DFT (r2SCAN) gives SrAgSbS3 (P21/m) a volume of 24.2 Å^3/atom.